Crystal  System  Functional  Rh-O distance in the transition state (breaking bond) [Å]  Magnitude of the transition state's imaginary frequency (rigid slab) [cm-1]  Net Bader charge on the adsorbate in the transition state [e]  Zero-point correction to the forward barrier [eV]
reaction Rh(acac)(cod)* → Rh(cod)* + acac* on Rh(111) precovered with 1.3 acac per nm²  1.57 nm² cell, acac: acetylacetonate, cod: 1,5-cyclooctadiene  rev-vdW-DF2  2.65  44  -0.43  -0.04